First-principles data

formula; symmetry; case; method; remark; transition level above valence band (+1/0) [eV]; transition level below conduction band (+1/0) [eV]; transition level above valence band (0/-1) [eV]; transition level below conduction band (0/-1) [eV]
ordered Mg₀.₅Zn₀.₅Se; #31; selenium self-interstitial (Seᵢ); r2SCAN+rVV10 with HSE06 band edges; -; 0.46; 2.52; 2.88; 0.10
TiSn₃O₈ (titanium tin oxide); #71; substitutional aluminum on the titanium site (AlTi); DD-RSH-CAM; further charges may be stable; 1.05; 3.87; 1.63; 3.28